Calculated properties

1. FeIn2S4 (iron thioindate) (I-4): r2SCAN highest spin moment of any atom 3.417 μ_B
2. MgMn2O4 (magnesium manganite) (Cmcm): HSE06 highest spin moment of any atom 3.797 μ_B